Computed values

crystal & space group & case & method & remark & result \\
\hline
Pb2IrRhN2 & Pmmm & - & HISS & without LO-TO splitting & top optical phonon 859 cm-1 \\
Sn$_3$SiGe$_3$C$_3$ & Cm, no. 8 & - & MACE-MPA-0 (machine-learned potential) & - & volume 17.8 Å³/atom \\
BaCa$_2$As$_2$ & P-3m1, no. 164 & using the BaCa$_2$P$_2$ cell parameters & revM11 & - & calculated smallest direct gap 6.824 eV \\
Cs$_4$Si$_2$As$_3$P & Cm, no. 8 & - & r²SCAN & - & energy of formation -0.62 eV/atom \\
MgHfZn & I4mm, no. 107 & - & PBEsol & without LO-TO splitting & top optical phonon 237 cm-1 \\
Cu$_2$GaZn$_3$ & P-4m2, no. 115 & - & r²SCAN & - & density of states within about 0.2 eV of the Fermi level 0.307 states/eV per atom; Drude plasma energy (mean over directions) 9.021 eV; Drude plasma energy (in the basal plane) 9.123 eV; Drude plasma energy (along c) 8.815 eV; resistivity times mean free path, ρλ (mean over directions) 7.473 10⁻¹⁶ Ω m²; resistivity times mean free path, ρλ (in the basal plane) 7.331 10⁻¹⁶ Ω m² \\
In$_3$Ga & Pm-3m, no. 221 & - & r²SCAN & without LO-TO splitting & top optical phonon 114 cm-1 \\
Ga4B2As3Sb3 & P3m1 & +0.5% biaxial strain in the (0001) plane & MACE-MPA-0 (machine-learned potential) & - & energy relative to the unstrained cell 0.325 meV/atom; mean in-plane stress, positive in tension 0.458 GPa \\